Computed values

When rock-salt aluminum phosphide [Fm-3m] is calculated with GFN1-xTB (tight binding), the Hill-averaged shear modulus G_H is 38.73 GPa, the E_VRH is 101.2 GPa, the total energy per atom referenced to the wurtzite (B4) structure is 179.1 meV/atom, the Poisson's ratio (Hill) is 0.307, the polycrystalline P-wave velocity is 7.083 km/s and the isotropic aggregate V_S is 3.737 km/s.